{"formula": "amorphous Ga-Zn oxide (Ga:Zn = 2:1)", "case": "O atom (bonded to 2 Ga and 1 Zn; 2.68 Å from the defect) at an O vacancy holding one H (charge -1; as H on metal; the missing O was bonded to 3 Ga; nearest metals Ga at 1.5 Å, Ga at 2.0 Å, Zn at 2.7 Å, Ga at 2.8 Å and Zn at 3.4 Å)", "xc": "r2SCAN meta-GGA", "remark": "such values missed their lab check; a learned potential made the glass; metals trap two of the electrons", "nuclear quadrupole coupling constant C_Q of ¹⁷O [MHz]": 5.13, "quadrupolar asymmetry": 0.76}
{"formula": "gas-phase dissociative electron attachment e⁻ + PdCl2(tmeda) → PdCl2⁻ + tmeda", "case": "tmeda: tetramethylethylenediamine", "xc": "ωB97M-V//ωB97X-D3(BJ)", "remark": "not checked against measurements", "thermochemical onset at 0 K [eV]": -1.04}
{"formula": "bond scission of adsorbed BH2I that gives BHI* and H* on molybdenum (111)", "xc": "r2SCAN+rVV10//rev-vdW-DF2", "remark": "the same calculation in rev-vdW-DF2 missed its lab check; the path may rise further; only an estimate, as no saddle converged; a reactant or product has no intact minimum; further bonds break past the saddle", "energy barrier for the surface reaction from the adsorbed initial state [eV]": 0.03}
{"formula": "interstitially incorporated Bi in amorphous Ni55W45", "case": "relaxed from the largest voids, mean over sites", "xc": "PBEsol on r2SCAN geometries", "remark": "not checked against measurements; a learned potential made the glass", "dissolution energy relative to bulk Bi [eV]": 2.03}
{"formula": "the aqueous cleavage of the Ge-O bond of Ge(OH)3-OSiH3 (a cluster model of SiGe's oxide) by H3PO4", "case": "2 further explicit waters, etchant at 1 mol/L, associative path", "xc": "LC-ωPBE-D3(BJ)/SMD//B3LYP-D4", "remark": "this method missed its lab check; in ωB97M-V/SMD it lies below a neighboring minimum, so is no barrier from that side", "relative free energy of the second transition structure (H transfer) at 25 °C, with the sum of the isolated reactants set to zero [kJ/mol]": 33.3}
{"formula": "amorphous In-Ga-Zn-O (In:Ga:Zn = 3:2:1)", "case": "In atom (with a share of the trapped electrons; neighbours O at 2.11, 2.22 and 2.25 Å; nearest metal In at 2.92 Å; 2.64 Å from the defect) at interstitial H (charge -1; as a hydroxyl; nearest metals Ga at 2.3 Å, Ga at 2.5 Å, In at 2.6 Å, In at 3.1 Å and In at 3.2 Å)", "xc": "r2SCAN meta-GGA", "remark": "a learned potential made the glass; metals trap two of the electrons, and in HSE06 such forms are almost never as stable as charge +1; includes a lasting rearrangement of the glass", "gain ΔN_s in sphere-integrated s-state occupation, referenced to the same atom in the defect-free system": 0.21}
{"formula": "amorphous InGaO_x (In/Ga = 1/2)", "case": "O atom (bonded to 3 Ga at 1.84 to 1.92 Å), defect-free, quenched sample 3", "xc": "LAK on r2SCAN geometries", "remark": "such values missed their lab check; a learned potential made the glass", "nuclear quadrupole coupling constant C_Q of ¹⁷O [MHz]": 6.68}
{"formula": "(101)-oriented alpha-cristobalite SiO2 with 4.9 Q3 Si-OH surface sites per nm²", "case": "band of the O-H stretch of hydrogen-bonded OH bonded to Hf and Si (one mode per cell) at the reacting site before the step O-HfI3* + H2S → O-HfI2(SH)* + HI (earlier: HfI4 binds at O-H and loses I as HI), 1.6 nm² cell", "xc": "r2SCAN+rVV10", "remark": "not checked against measurements", "IR intensity per cell with the field normal to the surface [km/mol]": 2.0}
{"formula": "α-alumina", "sg": "R-3c", "case": "Bi-for-Al substitution, spin-polarized, total moment 1 μB at charge state -1 and 0 μB at charge state -2", "xc": "HSE06 hybrid DFT", "charge-state transition level (−/2−) referenced to the VBM [eV]": 7.23, "charge-state transition level (−/2−) under the CBM [eV]": 0.89}
{"formula": "the aqueous oxidation of the Si-H bond of SiF3-H by peracetic acid with HF", "case": "3 further explicit waters, etchant at 1 mol/L, its parts already together, multistep oxidation", "xc": "PBE0-D3(BJ)/SMD//B3LYP-D4", "remark": "this method missed its lab check", "ΔG_PC relative to isolated reactants (T = 25 °C) [kJ/mol]": -458.3}
{"formula": "HCOO adsorbed on Rh(111) already carrying 9.9 F adatoms per square nanometre", "case": "1.01 nm² cell", "xc": "rev-vdW-DF2", "shortest O–Rh bond length between adsorbate and surface [Å]": 2.03, "O–C bond distance in the adsorbate [Å]": 1.27, "C–H bond distance in the adsorbate [Å]": 1.10}
{"formula": "amorphous InZnO_x (In/Zn = 2/1)", "case": "O atom (bonded to 3 In and 1 Zn; 2.69 Å from the defect) at interstitial H (charge -1; as H on metal; nearest metals Zn at 1.6 Å, Zn at 2.4 Å, In at 2.7 Å, In at 3.3 Å and In at 3.4 Å)", "xc": "r2SCAN meta-GGA", "remark": "not checked against measurements; a learned potential made the glass; usually not the lowest form at this charge; without the cell's charged background, about 0.2 eV higher per unit of positive charge; with the core hole its sign may differ", "O 1s binding energy shift in the initial-state approximation, relative to the O mean in the pristine film [eV]": -0.07, "ΔE_B(O 1s, initial state) with respect to the same site in the defect-free cell [eV]": -0.32}
{"formula": "PH3 on pristine β-Mo2N-type tetragonal W2N(001)", "case": "coverage 0.68 per nm², intact", "xc": "r2SCAN+rVV10", "remark": "this method missed its lab check; the surface is metastable, as it has a lower form; at best metastable, as a reacted form is lower in r2SCAN+rVV10", "ΔE_ads (negative means binding) [eV]": -1.58}
{"formula": "reaction H2O2 + [SiF3(SiH2BH3)]⁻ → H2O + [SiF3(OSiH2BH3)]⁻ in aqueous solution", "case": "undissociated molecules at 1 mol/L in pure water, no explicit solvent", "xc": "ωB97M-V/C-PCM//B3LYP-D4", "remark": "checked against only a few measurements", "Gibbs free energy change for the reaction at 25 °C [kJ/mol]": -526.0}
{"formula": "a 6-atom Pd cluster on TiN(111), with a full layer of F in the places of the next N", "case": "lowest form found, unreacted with the surface", "xc": "RPBE", "remark": "the same calculation in r2SCAN+rVV10 missed its lab check; rests on an intact structure that is metastable against reacting with the surface; this method wrongly makes the bulk metal magnetic; an idealized termination", "ΔE per atom relative to bulk metal [eV]": 1.45}
{"formula": "bixbyite In2O3", "sg": "Ia-3", "case": "Ga on In's site next to interstitial F, in its lowest form at each charge", "xc": "DD-r2SCAN", "remark": "not checked against measurements", "lowest principal value of the force dipole tensor at defect charge q = -1, Fermi level at the top of the valence band (positive when it dilates the crystal) [eV]": -6.0, "intermediate principal double-force moment of the defect (elastic dipole, positive = expansive), charge -1, Fermi level at the top of the valence band [eV]": -1.5, "largest elastic dipole eigenvalue at charge -1, Fermi energy at the valence-band maximum (positive if the lattice expands) [eV]": 0.8}
{"formula": "monoclinic ZrO2", "sg": "P21/c, No. 14", "case": "Pd_Zr, charge +1, spin 1/2, about C1 symmetry, nucleus: Zr with 7 O at 2.03 to 2.39 Å, 2.39 Å from the atom with the most spin", "xc": "DD-PBE0 on HSE06 geometries", "remark": "not checked against measurements; a lower, rearranged state exists", "⁹¹Zr quadrupole coupling constant C_Q [MHz]": -44.0}
{"formula": "m-HfO2", "case": "S_O-Ba_Hf associate, charge +1, spin 1/2, on the O site with 3 Hf at a mean 2.08 Å, about C1 symmetry, nucleus: O with 1 S at 1.66 Å, 2 Hf at 2.19 to 2.27 Å and 1 Ba at 2.59 Å, 1.66 Å from the atom with the most spin", "xc": "HSE06 hybrid DFT", "remark": "this charge is never the stable one", "principal component of A(¹⁷O) with the smallest absolute value [MHz]": 1.12, "intermediate-magnitude principal value of the ¹⁷O hyperfine tensor [MHz]": -2.65, "principal component of A(¹⁷O) with the largest absolute value [MHz]": -65.2, "core contribution to the ¹⁷O Fermi contact term [MHz]": 16.2}
{"formula": "the aqueous oxidation of the Ge-Si bond of GeH(SiH3)F-SiH3 (a cluster model of SiGe) by HO2⁻", "case": "3 further explicit waters, etchant at 1 mol/L, multistep oxidation", "xc": "PBE0-D3(BJ)/SMD//B3LYP-D4", "remark": "this method missed its lab check; no saddle was found, so a constrained structure stands in for it", "Gibbs energy of the first transition state relative to the separated reactants (25 °C) [kJ/mol]": 26.3}
{"formula": "N6 Ta5", "sg": "P63/mcm, No. 193", "case": "Si_i", "xc": "r2SCAN meta-GGA", "remark": "not checked against measurements; the ideal crystal is unstable in this method", "dissolution energy of Si, referenced to bulk Si [eV]": 3.07}
{"formula": "4H-SiC", "sg": "P63mc", "case": "B on Si's site next to Mg on Si's site, 4H polytype, charge -2, spin 1/2, on the quasi-cubic site of Si and the quasi-cubic site of Si, about C1 symmetry, nucleus: C with 1 B at 1.67 Å, 2 Si at 1.87 to 1.88 Å and 1 Mg at 2.20 Å, with the most spin", "xc": "HSE06 hybrid DFT", "carbon-13 contact hyperfine coupling [MHz]": 58.2, "b(¹³C) (where A∥ = a + 2b) [MHz]": 54.8, "site spin magnetisation (Voronoi-cell integration) [electrons]": 0.584, "s-orbital spin population in the atom's PAW sphere [electrons]": 0.019, "l = 1 component of the spin population in the atom's PAW sphere [electrons]": 0.308}
{"formula": "beta-Si3N4", "sg": "P63/m", "case": "P on Si's site next to Ti on Si's site, in its lowest form at each charge", "xc": "HSE06 hybrid DFT", "remark": "not checked against measurements", "charge-state transition level (+/0) referenced to the VBM [eV]": 2.84, "pressure coefficient of the (+1/0) transition level relative to the valence band maximum [meV/GPa]": 15, "pressure derivative of the (+1/0) level depth below the conduction-band minimum [meV/GPa]": -1}
{"formula": "GaN (11-20) surface, otherwise clean", "case": "reaction N2H4(g) + C2H5* → N2H3* + C2H6(g) (exchange with a surface group; the molecule's H atom bonds to the surface group's C atom, and the rest of the molecule stays on the surface) at a surface Ga atom, a neighbouring N bears H, 1.14 nm² cell", "xc": "r2SCAN+rVV10", "Bader atomic charge Q(C) of the reacting atom in the transition-state structure [e]": -0.63, "Bader atomic charge Q(N) of the reacting atom in the transition-state structure [e]": -0.82, "Bader atomic charge Q(H) of the reacting atom in the transition-state structure [e]": 0.36}
{"formula": "adsorbate-free Si(001)-(2x1)", "case": "band of the rock of SiH2 bonded to Cl and Ge (one mode per cell) at the reacting site after the step SiH3Cl(g) → SiH2Cl* + H* (at the two atoms of one dimer (bare Si and bare Ge)), 2.4 nm² cell", "xc": "r2SCAN+rVV10", "remark": "the product may have lower forms", "portion of the band attributable to the stated motion [%]": 80}
{"formula": "hydrolytic cleavage of the silicon–oxygen bond of the SiO2 model compound Si(OSiH3)3-OH facilitated by aqueous H2SO4", "case": "3 further explicit waters, etchant at 1 mol/L, its parts already together, associative path", "xc": "LC-ωPBE-D3(BJ)/SMD//B3LYP-D4", "remark": "this method missed its lab check", "complexation free energy at 25 °C (reactant complex minus separated reactants) [kJ/mol]": 21.0, "ΔG_TS1 referenced to the separate reactants (Si–O bond making and H transfer, T = 25 °C) [kJ/mol]": 71.3, "Gibbs energy of the addition intermediate at 25 °C measured from the isolated reactants [kJ/mol]": 65.6, "Gibbs energy of the Si–O cleavage/H-transfer transition state TS2 at 25 °C relative to the reactants at infinite separation [kJ/mol]": 73.1, "ΔG_PC relative to isolated reactants (T = 25 °C) [kJ/mol]": 19.9}
{"formula": "diffusion of the pair of substitutional S and a vacancy on Co sites along the Σ11 (113)[1-10] symmetric tilt grain boundary in fluorite CoSi2", "xc": "RPBE", "remark": "not checked against measurements; not relaxed in its magnetic state", "segregation energy referenced to the identical defect in bulk CoSi2 (negative values favor segregation) [eV]": -2.16}
{"formula": "Ir", "sg": "Fm-3m", "case": "free-standing 5.01 nm thick (100) film, 26 atomic layers, 300 K, current along [011], by projection on atomic spheres", "xc": "r2SCAN meta-GGA", "percentage of ballistic conductance due to states more than 75% localized within 5 Å of the surface [%]": 1}
{"formula": "β-Ga2O3", "sg": "C2/m", "case": "F on O's site next to a vacancy of Ga, on the Ga site with 4 O neighbours at a mean 1.84 Å and the O site with 3 Ga neighbours at a mean 1.91 Å, net spin 1 μB at charge -1 and 0 μB at charge -2, in a metastable form at charge -1", "xc": "DD-r2SCAN", "remark": "the host also self-traps holes; such values missed their lab check", "PL FWHM (0 K, hole capture, initial charge -2) [eV]": 0.56}
{"formula": "wet hydrolysis step breaking the Si–C bond of SiF3–C2H5, a low-k film cluster model with or without prior plasma exposure", "case": "3 further explicit waters, in pure water, associative path", "xc": "ωB97M-V/SMD//B3LYP-D4", "remark": "this method missed its lab check", "maximum Gibbs energy rise from the reactants or any minimum to a later transition state at 25 °C [kJ/mol]": 148.3, "log10 k (Eyring, per bond, k in s⁻¹, 25 °C, pure water)": -13.2}
{"formula": "HfZrO4", "sg": "Pc", "case": "Sc on Hf's site next to a vacancy of O, on the O site with 2 Hf + 2 Zr neighbours at a mean 2.19 Å, net spin 0 μB at charge -1 and 1 μB at charge -2", "xc": "DD-r2SCAN", "remark": "the pair isn't bound at some charges; from an extrapolated curve; such barriers missed their lab check, and real ones can be far lower", "E_b,n (classical, CC diagram, q = -1 before capture) [eV]": 0.01, "non-radiative electron-capture barrier by Marcus theory, starting from charge state -1 [eV]": 0.01}
{"formula": "N1 Nb1", "sg": "P-6m2, No. 187", "case": "Cd_Nb, rich limits set by the pure elements or spontaneous vacancies, ignoring other compounds", "xc": "optB86b-vdW on r2SCAN geometries", "remark": "not checked against measurements; a structure wasn't relaxed in its final electronic state", "defect formation energy of dissolved Cd, Nb-rich chemical potentials, bulk Cd reference [eV]": 5.17, "defect formation energy of dissolved Cd, N-rich chemical potentials, bulk Cd reference [eV]": 2.50}
{"formula": "polar orthorhombic (Pca21) HfO2 with Sr on 3.12% of the cation sites and Ta on 6.25% of the cation sites", "case": "stress-free, one quasi-random Hf29Ta2SrO64 cell", "xc": "DFT-LDA", "remark": "not checked against measurements", "bulk modulus K (VRH) [GPa]": 230, "Hill shear modulus, G_H [GPa]": 116}